First-principles data

When the band of the rock of CH3 bonded to Hf (mixed with the motion of the slab's own bonds; 3 modes per cell) at the reacting site after the step O-H* + Hf(MeCp)2Me(OMe) → O-Hf(MeCp)Me(OMe)* + MeCpH on (101)-oriented alpha-cristobalite SiO2 with 4.9 Q3 Si-OH surface sites per nm² (1.6 nm² cell) is calculated with r2SCAN+rVV10 (remark: such values missed their lab check in r2SCAN+rVV10; the product may have lower forms; less sure, as it couples to atoms that were held), the minimum harmonic wavenumber among the band's modes is 529 cm-1, the position of the band's highest-lying mode in the harmonic approximation is 579 cm-1, the ω_harm for an E-field along the surface normal is 558 cm-1 and the harmonic IR band position for light polarized parallel to the surface is 543 cm-1.
We ran r2SCAN on an excess boron atom in a-Ru50Ta50 (mean over cells, without zero-point energy) (remark: not checked against measurements; one hop may have a higher saddle; an unconverged hop may be higher; a learned potential made the glass) and found that its activation energy for B permeation per atom, with respect to α-rhombohedral B is 0.70 eV and its activation energy for diffusion is 2.00 eV.
We ran HSE06 on near-interface P_In in an Al2O3/InP(001) stack with an In-terminated InP surface (0.4 Å into the InP from interface 1, the upper cation-terminated (001) face of InP against Al2O3, at a site bonded to 3 O + 2 P) (remark: one site in one model; a metastable level; a charge may be bound only by the small cell; this method missed its lab check) and found that its thermodynamic charge-state transition energy (+1/0) from the valence band top of InP is 0.55 eV, its depth of the (+1/0) level below the InP conduction band minimum is 0.77 eV, its ε(+1/0) − E_VBM, a-Al2O3 is 2.27 eV and its (+1/0) charge transition level below the CBM of amorphous Al2O3 is 3.16 eV.
When Os diffusing by the vacancy mechanism in TiN (Fm-3m) (on N's site, paired with a vacancy of N, rich limits set by the pure elements or spontaneous vacancies, ignoring other compounds) is calculated with PBEsol on r2SCAN geometries (remark: the same calculation in r2SCAN missed its lab check; diffusion in real samples may be far faster), the Q with thermal equilibrium vacancies (Ti-rich limit) is 2.34 eV and the Q with thermal equilibrium vacancies (N-rich limit) is 4.88 eV.
When a Cr-for-Al substitution (Cr_Al) in AlN (net spin 3 μB at charge 0 and 4 μB at charge -1) is calculated with HSE06 (remark: from an extrapolated curve; such barriers missed their lab check, and real ones can be far lower), the classical thermal barrier for hole capture from the 1D configuration-coordinate model, starting charge state -1 is 2.23 eV.
We ran r2SCAN+rVV10 on 1.9 I/nm² adsorbed on the initially bare 4H-SiC (11-20) surface (1.07 nm² cell) (remark: from a provisional projection) and found that its avg. ICOHP (Si–C back bonds, intact), before modification, surface Si binding 1 added I is -8.46 eV and its ⟨ICOHP⟩ of intact Si–C backbonds, after modification, surface Si with 1 added I is -7.19 eV.
We ran r2SCAN on the P-F pair (P_S–F_S) in 2H-MoS2 (P6_3/mmc) (2H polytype, at the measured lattice, charge 0) and found that its Bader charge on a single Mo atom at 3.6 Å from the defect centre, the higher of 2 distinct values there is 1.31 e, its mean QTAIM charge q(S) of 2 atoms 4.1 Å from the centre of the defect is -0.63 e, its mean QTAIM charge q(S) of 2 atoms 4.2 Å from the centre of the defect is -0.64 e, its Bader atomic charge at a single S site (distance to defect centre: 4.7 Å) is -0.63 e, its mean QTAIM charge q(S) of 2 atoms 5.1 Å from the centre of the defect is -0.61 e and its Bader atomic charge at a single S site (distance to defect centre: 5.2 Å) is -0.64 e.
When a regular As-As bond near the Al2O3/As-terminated GaAs(001) interface (1.0 Å into the GaAs from interface 1, the upper As-terminated (001) face of GaAs against Al2O3, total charge 0, reaction: among the atoms of As-As + HF, a step that breaks As-H and forms As-H) is calculated with HSE06 (remark: one path at one site in one model; not checked against measurements), the reaction energy, ΔE is 0.55 eV.
We ran ωB97M-V/SMD//B3LYP-D4 with no outer waters on [Au(CH3N5)2(OH)2]⁺(aq) (square planar, singlet, ligand bound by 2 ring N, protonated at ring N ×2; ligand, in any protonation state: 5-aminotetrazolate) and found that its ligand ring N–Au Wiberg bond order is 0.37 and its Au–hydroxido Wiberg BO is 0.49.
When a Ru-for-Zr substitution (Ru_Zr) in monoclinic ZrO2 (P2_1/c) (charge +1, spin 3/2, about C1 symmetry, nucleus: O with 1 Ru at 2.04 Å and 3 Zr at 2.21 to 2.51 Å, 2.04 Å from the atom with the most spin) is calculated with PBEsol on HSE06 geometries, the isotropic hyperfine interaction with the oxygen-17 nucleus is -2.23 MHz, the anisotropic part b of the ¹⁷O hyperfine interaction (A∥ = a_iso + 2b) is 3.45 MHz, the ¹⁷O NQCC is -3.17 MHz and the net spin within the atom's Voronoi cell is 0.125 electrons.
We ran r2SCAN-D4//ωB97X-D3(BJ) on the gas-phase dissociative electron attachment e⁻ + SbCl2(NHtBu) → SbCl(NHtBu) + Cl⁻ (remark: not checked against measurements) and found that its thermochemical threshold at 0 K is -0.05 eV.
We ran harmonic transition-state theory on rev-vdW-DF2 on the transfer of one chlorine atom from NiCl2* to the surface, leaving NiCl*, on I-modified NiSi(111) (Ni/Si-terminated, 5.2 preadsorbed I/nm²) (1.16 nm² cell) (remark: this method missed its lab check on clean surfaces' barriers; the barrier may be too high, as the path starts above the reactants' lowest state; the saddle has no imaginary mode on a rigid slab; the layer rearranges into a higher form than its reference, and a lower one may exist; any barrier to entering the layer is left out; the saddle is mainly another motion than the bond's breaking) and found that its common logarithm of the reaction probability per surface collision from the gas phase at 300 °C, layer blocking not included is 0.0.
We ran transition-state theory on RPBE with rev-vdW-DF2's prefactor on a single hydrogen atom on the clean, distorted (100) face of cubic TaN (remark: the same calculation in r2SCAN+rVV10 missed its lab check on barriers; a soft, vacancy-free slab, unlike the real crystal) and found that its single-path hopping rate in the second most favourable direction at 25 °C is 0.67 s⁻¹, its single-path hopping rate in the second most favourable direction at 100 °C is 310 s⁻¹, its single-path hopping rate in the second most favourable direction at 250 °C is 350000 s⁻¹ and its single-path hopping rate in the second most favourable direction at 400 °C is 1.7e+07 s⁻¹.
We ran HSE06+D3(BJ) on an O vacancy near the interface between amorphous Al2O3 and monolayer WSe2, Al2O3 on top (4.3 Å into the amorphous Al2O3 from interface 2, at a site bonded to 3 Al, Fermi level at the VBM of monolayer WSe2, against O2 molecules) (remark: one site in one model; includes a wider rearrangement of the stack; the defect moves or rebonds away from this site; not converged with the cell's size; a lower structure may be missing; not checked against measurements) and found that its E_f (q = +2) is 2.02 eV.
We ran RPBE//rev-vdW-DF2 on the step from cyclo[C(CH2O)CHCHCHCH]* and O* (initial state) to cyclo[C(CHO)CHCHCHCH]* and OH* (final state) on the Rh(100) facet and found that its energy barrier measured from the isolated adsorbed reactants is 1.15 eV.
We ran rev-vdW-DF2 on r2SCAN+rVV10 geometries on the reaction B-O + HCl → B-Cl + H-O of one molecule with one B-O bond in BSG (Si30B8O72, B:Si = 4:15) (at one 1.37 Å bond picked as typical, with the attacked B bonded to 3 O, and the leaving O to 1 B and 1 Si at an angle of 131° to the bond) (remark: barely checked against measurements; the glass is a bond-switching model; probably about 0.2 eV too low, to judge by coupled cluster on molecules; the highest of 2 saddles) and found that its transition-state energy relative to the gas-phase molecule and pristine glass is 0.89 eV and its energy barrier relative to the most stable pre-reaction complex at the bond is 1.00 eV.